First-principles data

DFT-HSE06 predicts that O vacancy close to the Ge(001)/GeO2 interface (distance to interface 2 = 4.9 Å, in a-GeO2, Ge coordination number 2) (remark: one site in one model; one charge is only metastable; this method missed its lab check) has a (0/-1) charge transition level above the Ge VBM of 1.16 eV, a thermodynamic transition level (0/-1), energy below the conduction band minimum of Ge of -0.50 eV, a (0/-1) charge transition level above the VBM of amorphous GeO2 of 4.47 eV, an energy from the 0/-1 transition level up to the amorphous GeO2 CBM of 0.71 eV, a (0/-2) charge transition level above the Ge VBM of 0.71 eV and a thermodynamic transition level (0/-2), energy below the conduction band minimum of Ge of -0.05 eV.
r2SCAN on HSE06 geometries gives the (O(i)–Va(Si)) defect complex in 4H-CSi (4H polytype, charge -1, spin 1/2, on the hexagonal site of Si, about Cs symmetry, nucleus: C with 3 Si at 1.82 to 1.84 Å, with the most spin) (remark: in a test radical the isotropic part was over 25% off the all-electron value) an isotropic ¹³C hyperfine coupling constant of 166 MHz and a b(¹³C) (where A∥ = a + 2b) of 61.7 MHz.
RPBE on rescaled r2SCAN geometries gives a freestanding 1.17 nm thick membrane with (001) surface orientation, made of MoSi2 (I4/mmm) (conduction along [010] at 300 K, slab of 9 atomic layers cleaved to leave Si 1.29 Å above the underlying Mo plane on each face, ordered array of 9.7 H adatoms per nm² on the upper face) (remark: not checked against measurements) a Sharvin conductance per unit width with EF shifted by -0.2 eV of 5.46 G₀/nm, a Sharvin conductance per unit width with EF shifted by -0.1 eV of 5.40 G₀/nm, a Sharvin conductance per unit width with EF shifted by +0.1 eV of 5.51 G₀/nm and a Sharvin conductance per unit width with EF shifted by +0.2 eV of 5.41 G₀/nm.
HSE06 ΔSCF on r2SCAN+rVV10 geometries predicts that a C atom (in C3H9Si; bonded to 3 H and Si; one of 3 alike) of reacted SiMe3Cl (split into C3H9Si (on N) and Cl (on Hf)) on aminated monoclinic HfO2(001) (bridging NH2: 3.8 nm⁻², bridging OH: 3.8 nm⁻²) (0.95 nm⁻² coverage) (remark: not checked against measurements; the surface is metastable, as it has a lower form; other products may be lower) has a core-level shift (CLS) of C 1s relative to the C atom with 3 H and one Si as nearest neighbors in the free Me3SiCl molecule of -1.05 eV.
DD-RSH-CAM gives a Na(i) center in zinc-blende AlAs (F-43m) a closest sodium–aluminum distance, charge state +1 of 2.64 Å.
r2SCAN+rVV10 gives Ta(NMe2)5 adsorbed on α-cristobalite SiO2(101) with 4.9 Si-CH3 per nm² (adsorbed as the whole molecule, 0.61 per square nanometre) a smallest interatomic distance between non-bonded adsorbate Ta and surface H atoms of 3.60 Å.
r2SCAN with half a core hole gives an O atom (neighbours Zn at 1.98 Å (which has 5 O), Zn at 2.05 Å (5 O), In at 2.08 Å (5 O), In at 2.46 Å (6 O)) in amorphous oxide with a metal composition of In:Ga:Zn = 3:1:1 (quenched sample no. 1, free of defects, convolved with a 1 eV broadening function, energies calibrated on the observed peak of ZnO) (remark: not checked against measurements; a learned potential made the glass) an O K-edge absorption cross section at the 1st of 3 peaks of 1.18 Mb, a peak absorption cross section at the oxygen K edge (2nd peak out of 3) of 0.75 Mb and a σ_peak (O K-edge XAS, peak 3 of 3) of 0.47 Mb.
optB86b-vdW predicts that the 2D heterojunction of monolayer SnSe2 and polar α-In2Se3-structured monolayer In2S3 (1×1 overlayer on a 1×1 polar substrate strained to fit, tetrahedral side up, substrate P↑ (toward SnSe2)) (remark: not checked against measurements) has a valence band edge referenced to the upper vacuum level of -5.664 eV and a conduction-band minimum (CBM) measured from the upper-surface vacuum level of -5.380 eV.
PBEsol ΔSCF on r2SCAN geometries predicts that a P(O) center in α-Al2O3 (charge -1, atom: P with 4 Al at 2.09 to 2.16 Å, part of the defect) (remark: such values missed their lab check, which had only other elements) has a P 2p XPS chemical shift vs. P on the Al site (q = +2) of -10.49 eV.
HSE06 on r2SCAN geometries predicts that an O atom (bonded to 3 In at 2.05 to 2.13 Å) in low-density a-InGaZnO4 (ρ = 5.53 g/cm³) (pristine structure from quench run 3) (remark: such values missed their lab check; a learned potential made the glass) has a ¹⁷O quadrupole coupling constant (C_Q) of 3.35 MHz.
optB88-vdW//rev-vdW-DF2 gives HCl* → Cl* + H* on Si-terminated Mo5Si3(110) (remark: not checked against measurements) a ΔrE for separately adsorbed species of -1.91 eV.
r2SCAN+rVV10//rev-vdW-DF2 predicts that N2H4* → NH2NH* + H* on Rh(211) (remark: not checked against measurements; the slab's lower magnetic state isn't used) has a ΔrE for separately adsorbed species of -0.46 eV.
DFT-HSE06 gives a Zr atom (bonded to 7 O at 2.02 to 2.31 Å; 2.2 Å from the defect's centre; 6.3 Å into the orthorhombic Hf0.5Zr0.5O2 from the interface) at an O vacancy (charge +2; 5.7 Å into the orthorhombic Hf0.5Zr0.5O2 from the interface) in a stack of orthorhombic Hf0.5Zr0.5O2(100) on amorphous SiO2 (remark: one small model of the interface; the alloy is an ordered stand-in; atoms move off their sites; the defect has rebonded away from its first site) an IAO partial charge on Zr in the ground state of 1.63 e.
RPBE on rescaled rev-vdW-DF2 geometries gives the W_Pt defect 4.6 Å below the Pt(111) surface (remark: the same calculation in rev-vdW-DF2 missed its lab check on pure metals; run without spin, though it may be magnetic) a substitutional energy of W at the Pt site (μ_W and μ_Pt from the pure solids) of -1.86 eV.
PBEsol (partly with r2SCAN force constants) + T-matrix and Boltzmann transport predicts that Cl on N's site in BN (F-43m) (charge +1, 1 unpaired electron, no free-carrier scattering, 1e20 defects/cm³) (remark: the same calculation in r2SCAN missed its lab check on dopants that give free carriers; the defect's scattering is probably a little low; leaves out scattering by the defect's spin or reorientation; rough, as a distortion around the defect is nearly unstable; rough, as it relaxed to another structure than r2SCAN's; that move may be an artifact of one k-point) has a relative decrease in lattice thermal conductivity κL at 300 K of 63 % and a thermal resistivity increment ΔW (300 K) of 2.0 m K/kW.
DFT-HSE06 gives interstitial H next to interstitial O in monoclinic ZrO2 (P21/c) (charge 0, spin 1/2, about C1 symmetry, nucleus: Zr with 8 O at 2.06 to 2.36 Å, 4.26 Å from the atom with the most spin) (remark: this charge is never the stable one; the isotropic part lacks core polarization) an anisotropic component (A∥ − A_iso)/2 of the ⁹¹Zr hyperfine tensor of -2.00 MHz.